Calculated properties

Sn4SSe7 in P3m1 (on the lattice of W4SSe7) was studied in PBE+D3(BJ), where its calculated band gap equals 0.0 eV.
ordered Ta₀.₅Nb₀.₅N in P6̄m2, no. 187 (ε_[112̄0] = +3%, uniaxial) was studied in GGA-PBEsol, where its calculated band gap equals 0.0 eV.
Within LDA, WO₂ (tungsten dioxide) in P3₂21, no. 154 (pressurized to 9 GPa) is found to have a calculated band gap of 0.0 eV.
Within LDA, CrMoN₂ in P3̄m1, no. 164 is found to have a calculated band gap of 0.0 eV.
TiSiC2 in P3m1 (-2.4% uniaxial strain along [1-100], other dimensions held) was studied in GGA-PBE, where its calculated band gap equals 0.8 eV.
ordered Mn₃Al₀.₅Ga₀.₅C in Fm3̄m, no. 225 (+1.6% [111] uniaxial strain, lateral dimensions fixed) was studied in GGA-PBE, where its calculated band gap equals 0.0 eV.
Within HSE06@PBE, ordered In₀.₇₅Ga₀.₂₅Se in P3m1, no. 156 (ε_[112̄0] = -2%, uniaxial) is found to have a calculated band gap of 1.1 eV.
In₂ScAlO₆ in I4/m, no. 87 (pressurized to 4 GPa) was studied in GGA-PBEsol, where its calculated band gap equals 0.6 eV.